DFT results

With r²SCAN0, we obtain for orthorhombic Ga2TaSbO8 in Cmmm, orthorhombic (6 GPa) a calculated smallest direct gap of 4.814 eV.
With SCAN0, we obtain for CsRbK2Ca4Bi4 in I4mm (on the lattice of CsRbK2Ca4Sb4) a calculated smallest direct gap of 2.474 eV.
Calculations on monoclinic Ba2LaTaO6 in P2_1/c, monoclinic (under biaxial strain of +2.4% in the (010) plane) with DFT-HSE06 yield a calculated smallest direct gap of 5.059 eV, an energy relative to the unstrained cell of 12.10 meV/atom and a mean in-plane stress, positive in tension of 4.877 GPa.
Calculations on HfTeF2 in Pmmn with DFT-HSE06 yield a calculated smallest direct gap of 1.050 eV.